According to rSCAN, Pt<sub>9</sub>CdIn<sub>2</sub> (P-3m1) (remark: doubtful: it includes the strain energy of another functional's geometry) has a ΔH<sub>mix</sub> relative to Pt<sub>3</sub>In (Pm-3m) and Pt<sub>3</sub>Cd (Pm-3m) of 0.303 meV atom⁻¹.